hexagonal Mg₂PtZn intermetallic [P6₃/mmc] by r2SCAN-L -> theoretical E_gap 0.00 eV
rhombohedral Al₂In₃PAs₄ [R3m] by DD-r2SCANH -> theoretical E_gap 1.39 eV
trigonal GaNaSbH [P3m1] by DFT-LDA -> theoretical E_gap 0.74 eV
BeH2 [I-42d] by HSE -> theoretical E_gap 5.85 eV
LiSr2CuO4 [P4/mmm] by B3PW91 -> theoretical E_gap 2.02 eV
monoclinic niobium lead silicide (Nb₁₀PbSi) [C2/m] by r²SCAN -> theoretical E_gap 0.00 eV
monoclinic tantalum aluminum gallium boride (Ta₄Al₃GaB₄) [Cm] by SCAN -> theoretical E_gap 0.00 eV
Ga4AlBN6 [R3] by DD-r2SCANH -> theoretical E_gap 4.67 eV
TaNbCu3Al3 [P4mm], +3% biaxial strain in the (001) plane, other dimensions held by rev-vdW-DF2 -> theoretical E_gap 0.00 eV
rhombohedral ordered MgS₀.₅Te₀.₅ [R3m] by HSE -> theoretical E_gap 2.33 eV
monoclinic sodium lanthanum bismuth sulfide (Na₂LaBiS₄) [P2/m], under uniaxial strain of +1% in the [100] direction by HSE -> theoretical E_gap 2.59 eV
LaAuSO2 [P21], -3.6% biaxial strain in the (001) plane by HSE -> theoretical E_gap 2.22 eV
Sc3AsS2Se4 [Cm], +2.25% uniaxial strain along [010], other dimensions held by HSE03 -> theoretical E_gap 1.36 eV
tetragonal cadmium mercury zinc telluride (CdHg₂ZnTe₄) [P-4m2], -1% (110) biaxial strain by evGW0@r2SCAN -> theoretical E_gap 0.76 eV
orthorhombic Al₂In₃P₄Sb [Imm2] by r2SCAN+rVV10 -> theoretical E_gap 0.82 eV
rhombohedral zinc zirconium titanium oxide (Zn₂ZrTiO₆) [R3] by r2SCAN+rVV10 -> theoretical E_gap 3.54 eV
monoclinic scandium(III) sulfide (Sc₂S₃) [P2₁/m] by DFT-LDA -> theoretical E_gap 1.31 eV [observed: Sc2S3 (Fddd): band gap = 2.78 eV]
In2GaAlP4 [R3m], on the lattice of In2GaAlAs4 by evGW0@PBEsol -> theoretical E_gap 1.19 eV [observed: unstrained Al0.25Ga0.25In0.5P (alloy, F-43m): band gap = 2.25 eV (disordered alloy, at direct-indirect crossover composition)]
TaGaAs [P4/nmm] by HSE -> theoretical E_gap 0.00 eV
tetragonal SrHfPd₂ intermetallic [P4/mmm] by HSEsol -> theoretical E_gap 0.00 eV
orthorhombic Tl₂SBr₃Cl₃ [Fmm2] by optPBE-vdW -> theoretical E_gap 1.40 eV
TiMoN2 [Amm2] by optB86b-vdW -> theoretical E_gap 0.00 eV
orthorhombic Al₂NP [Pmc2₁], (010)-plane biaxial strain: -3%, cell clamped out of plane by HSE -> theoretical E_gap 1.32 eV
hexagonal sodium iridium telluride (NaIrTe₂) [P6₃/mmc], (0001)-plane biaxial strain: +1.5%, cell clamped out of plane by PBE0 -> theoretical E_gap 1.63 eV
PbSnS2 [R-3m] by HSE -> theoretical E_gap 0.26 eV [observed: PbSnS2 (Pnma): optical gap = 1.05 eV]
monoclinic ordered Cd₀.₂₅Hg₀.₇₅Se [Cm] by HSE -> theoretical E_gap 0.24 eV
tetragonal manganese cobalt germanide (Mn₃Co₄Ge) [I4/mmm], +1.6% (100) biaxial strain by r²SCAN -> theoretical E_gap 0.00 eV
orthorhombic AlIn₃As₂Sb₂ [Cmm2], under uniaxial strain of +1% in the [010] direction by HSE -> theoretical E_gap 0.47 eV
orthorhombic BaCaAg₄Sn₄ intermetallic [Cmmm] by HSE -> theoretical E_gap 0.00 eV
chalcopyrite silver indium sulfide [I-42d], (001)-plane biaxial strain: -4.5%, cell clamped out of plane by B3PW91 -> theoretical E_gap 1.89 eV [observed: unstrained AgInS2 (chalcopyrite, I-42d): band gap = 1.87 eV (300 K)]
hexagonal indium tin antimonide (InSnSb) [P6₃mc], under uniaxial strain of -1.2% in the [0001] direction by mBEEF -> theoretical E_gap 0.00 eV
cubic ScAgCuIn intermetallic [F-43m], +2% (001) biaxial strain by HISS -> theoretical E_gap 0.00 eV